| compound | system | theory | remark | IR intensity per cell with the field normal to the surface [km/mol] |
|---|---|---|---|---|
| pristine Si(001)(2×1) | band of the Ge-B stretch of BH2 bonded to Ge (one mode per cell) at the reacting site after the step BH3(g) → BH2* + H* (at neighbouring atoms of two dimers in one row (bare Si and bare Ge)), 2.4 nm² cell | r2SCAN+rVV10 | not checked against measurements; the product may have lower forms | 2.3 |
| amorphous SiO₂ surface carrying 4.1 × 10¹⁴ OH/cm² | band of the Si-O stretch of OH bonded to Si (mixed with the bend of OH bonded to Si; motion of the slab's own bonds; the higher in wavenumber of 2 such; one mode per cell) at the reacting site after the step O-H* + SiMe3(OMe) → O-SiMe2(OMe)* + CH4, 1.5 nm² cell | r2SCAN+rVV10 | not checked against measurements; one small patch, and a learned potential made the glass; the product may have lower forms | 120 |
| amorphous HfO₂ surface carrying 6.7 × 10¹⁴ OH/cm² | band of the Hf-O stretch of OH bonded to two Hf (one mode per cell) at the reacting site after the step O-H* + HfCl4 → O-HfCl3* + HCl, 1.2 nm² cell | r2SCAN+rVV10 | not checked against measurements; one small patch, and a learned potential made the glass; the product may have lower forms; less sure, as it couples to atoms that were held | 3.9 |
| β-Si₃N₄(0001) functionalized with NH₂ at 6.0/nm² and NH at 6.0/nm² | band of the symmetric C-H stretch of CH3 bonded to N (mixed with the C-H stretch of CH3 bonded to N; 2 modes per cell) at the reacting site after the step N-H* + Mo(NtBu)2(NMe2)2 → N-Mo(NtBu)2(NMe2)* + HNMe2, 1.5 nm² cell | rev-vdW-DF2 | not checked against measurements; the product may have lower forms | 55 |